First-principles data

Formula; Symmetry; System; Method; Result
dhcp Al; -; (0001) face, film thickness 11.7 Å; PBE; "mean nearest-neighbour distance 2.854 angstrom; film thickness t from the outermost nuclear positions 9.491 angstrom; min. internuclear distance 2.854 angstrom"
TaHfN2; P-6m2; (11-20) face, film thickness 7.5 Å; LDA; "mean nearest-neighbour distance 2.096 angstrom; film thickness t from the outermost nuclear positions 6.003 angstrom; min. internuclear distance 1.999 angstrom"
ordered In0.5Ga0.5Se; P-3m1; 2D slab, thickness of 2 layers; PBE+D3(BJ); "mean nearest-neighbour distance 2.571 angstrom; vertical height h between the lowest and highest atoms 13.37 angstrom; average spacing between neighboring layers 8.131 angstrom"
ordered TiSi0.5Sn0.5; Pmn2_1; (100) face, film thickness 5.7 Å; PBE; "mean nearest-neighbour distance 2.651 angstrom; film thickness t from the outermost nuclear positions 4.503 angstrom; min. internuclear distance 2.596 angstrom"
ordered Ga0.6Al0.4Sb; R3m; (11-20) face, film thickness 6.6 Å; PBE; "mean nearest-neighbour distance 2.685 angstrom; film thickness t from the outermost nuclear positions 4.922 angstrom; min. internuclear distance 2.670 angstrom"
LiNbO3-type TaLiO3; -; (11-20) face, film thickness 5.2 Å; PBE; "mean nearest-neighbour distance 1.870 angstrom; film thickness t from the outermost nuclear positions 4.872 angstrom; min. internuclear distance 1.811 angstrom"
Li2NbBiO6; R-3; (11-20) surface, 5.3 Å film; PBE; "mean nearest-neighbour distance 1.954 angstrom; film thickness t from the outermost nuclear positions 4.760 angstrom; min. internuclear distance 1.770 angstrom"
AgPd2Ti; Pmmn; (100) face, film thickness 9.2 Å; PBE; "mean nearest-neighbour distance 2.637 angstrom; film thickness t from the outermost nuclear positions 7.335 angstrom; min. internuclear distance 2.543 angstrom"
alpha-GeSe; Pnma; sheet, 2 layers; rev-vdW-DF2; "mean nearest-neighbour distance 2.558 angstrom; vertical height h between the lowest and highest atoms 8.145 angstrom; average spacing between neighboring layers 5.552 angstrom"
hexagonal close-packed Ni; -; (0001) face, film thickness 22.1 Å; PBEsol; "mean nearest-neighbour distance 2.441 angstrom; film thickness t from the outermost nuclear positions 20.02 angstrom; min. internuclear distance 2.431 angstrom"
TaW2C3; P-6m2; (11-20) surface, 4.4 Å film; PBEsol; "mean nearest-neighbour distance 2.080 angstrom; film thickness t from the outermost nuclear positions 2.845 angstrom; min. internuclear distance 2.035 angstrom"
hcp Mg; P63/mmc; (10-10) surface, 5.5 Å film; PBEsol; "mean nearest-neighbour distance 3.090 angstrom; film thickness t from the outermost nuclear positions 3.428 angstrom; min. internuclear distance 3.090 angstrom"